Calculated properties

Compound, Space group, Functional, Mean Bader charge (Li) [e], Mean Bader charge (Tl) [e], Mean Bader charge (Po) [e]
tetragonal TlLiPo, P4/nmm, r²SCAN+rVV10, 0.88, 0.33, -1.20